DFT results

brownmillerite-type dicalcium aluminate, Nb-for-Ca substitution, 1 out of 8 by DD-r2SCANH -> calculated electronic gap between occupied and empty levels 3.604 eV, total spin magnetic moment of the cell 3 μB, maximum local spin moment 2.157 μB
AlGa3In4N8 [Cmm2, orthorhombic], As-for-N substitution (next to 3 Ga and 1 In), 1 out of 16 by PBEsol -> calculated electronic gap between occupied and empty levels 0.000 eV